The (11-20) surface of Mn2Fe2Co [R3m] (4.8 Å film) was studied in HISS, where its net magnetic moment μ equals 2.6 Bohr magnetons per atom.
Ni3Fe3Mn2 [P4mm] was studied in hybrid DFT (HSE06), where its net magnetic moment μ equals 2.4 Bohr magnetons per atom.
Ti4CuNiAl6 [P-3m1] was studied in DFT (r2SCAN), where its net magnetic moment μ equals 0.3 Bohr magnetons per atom.
The (100) surface plane of Pt3CoFe4 [I4/mmm] (3.8 Å thick film) was studied in HISS (remark: doubtful: the cells may be in different spin or electronic states, so their differences needn't come from the stated change), where its net magnetic moment μ equals 2.2 Bohr magnetons per atom.
AlNi5 [P-62m] was studied in r2SCAN+rVV10, where its net magnetic moment μ equals 0.3 Bohr magnetons per atom.
The (001) surface plane of Au2Ho [I4/mmm] (9.0 Å thick film) was studied in PBEsol+SOC, where its net magnetic moment μ equals 1.1 Bohr magnetons per atom.
Within EV93, a (110) film of RhMnZr2 (approximately 11 Å thick, with Ti on the outermost Mn sites) is found to have a net magnetic moment μ of 0.2 Bohr magnetons per atom.
The (100) surface plane of CuNpPO [P4/nmm] (3.7 Å thick film) was studied in optPBE-vdW, where its net magnetic moment μ equals 0.8 Bohr magnetons per atom.